Simulation summary

| Compound | Symmetry | Case | Method | Remark | Result |
|---|---|---|---|---|---|
| Nb2CoZn | P4/mmm | - | PET-OMat-S (machine-learned potential) | - | ΔE<sub>f</sub> 0.0 eV/atom |
| Li<sub>4</sub>H<sub>16</sub>Sb<sub>3</sub>PC<sub>4</sub>O<sub>12</sub> | P1 | fixed Li<sub>4</sub>H<sub>16</sub>As<sub>3</sub>PC<sub>4</sub>O<sub>12</sub> cell | optPBE-vdW | - | computed band-gap energy 3.5 eV |
| NiGeO2 | P1 | - | PET-OMat-S (machine-learned potential) | - | arithmetic mean of the Voigt and Reuss shear moduli 38.86 GPa; isotropic Young's modulus in the Voigt–Reuss–Hill (VRH) scheme 99.16 GPa; ν<sub>H</sub> 0.276; isotropic aggregate V<sub>P</sub> 4.869 km s⁻¹; polycrystalline transverse sound velocity 2.708 km s⁻¹; θ<sub>D</sub> from elastic constants 383.9 K |
| Ge<sub>6</sub>S<sub>2</sub>SeTe<sub>3</sub> | C2/m | - | GW (G0W0 from HSE06) | - | computed E<sub>g</sub> (direct) 0.302 eV |
| C<sub>20</sub>H<sub>12</sub>F<sub>2</sub>N<sub>4</sub>O<sub>4</sub> | C2/c | (100) biaxial strain, ε = +1.5% | RS-DDH | - | computed E<sub>g</sub> (direct) 3.716 eV |
| La5ScSb6 | C2/m | - | PET-MAD-S 1.6 (machine-learned potential) | - | mean atomic volume 33 Å³/atom |
| Cd<sub>3</sub>Zn<sub>2</sub>S<sub>3</sub>Te<sub>2</sub> | R3m | - | PET-OMAD-S (machine-learned potential) | - | ΔE<sub>f</sub> -0.5 eV/atom |
| HfRuGe | Ima2 | - | HSEsol | - | computed band-gap energy 0.0 eV |
| RuW<sub>6</sub>Ta | P4/mmm | - | DFT (r2SCAN) | - | ρ<sub>calc</sub> 18.12 g/cm3; average nearest-neighbor distance 2.739 Å; unit-cell edge length a 4.479 Å; unit-cell parameter c 6.329 Å; average Ru-site bond length (8 nearest neighbors) 2.737 Å |
| AuSe2Br6 | P-1 | at 4 GPa | r2SCAN+D3(BJ) | doubtful | longest Br–neighbour distance in the first coordination sphere 2.570 Å |
| C3H5NO2 | P-1 | - | HSE06+BSE | - | binding energy E<sub>b</sub> of the lowest-energy direct exciton 3.050 eV; lowest dipole-allowed exciton energy 5.219 eV; n at 589 nm including e–h interaction 1.680 |
| U<sub>2</sub>SbN<sub>2</sub> | P-3m1 | - | HSE12 | - | computed band-gap energy 0.0 eV |